First-principles data

We ran PBEsol on rescaled r2SCAN geometries on ZrN (zirconium nitride) (Fm-3m, No. 225) (remark: not checked against measurements) and found that its bulk ballistic conductance per area at 300 K (along [1-21]) is 1.15 ×10¹⁵ S/m².
When RuSi (ruthenium silicide) (Pm-3m, No. 221) is calculated with RPBE on rescaled r2SCAN geometries (remark: not checked against measurements), the bulk ballistic conductance per area at 300 K (along [001]) is 0.444 ×10¹⁵ S/m².